{"formula": "GaAl3N4", "sg": "Pm", "case": "+2% biaxial strain in the (010) plane, other dimensions held", "xc": "LDA", "directionally averaged hole effective mass (harmonic mean) [m_0]": 0.660}